Simulation summary

Within r²SCAN, the point defect Ir_Si in ruthenium silicide RuSi (space group Pm-3m, No. 221) (chemical-potential range limited by precipitation of the pure elements or by vacancies forming spontaneously, without other compounds as competing phases) (remark: not checked against measurements) is found to have an Ir impurity formation energy in the Ru-rich limit, referenced to bulk Ir of 2.63 eV and an Ir impurity formation energy in the Si-rich limit, referenced to bulk Ir of 2.90 eV.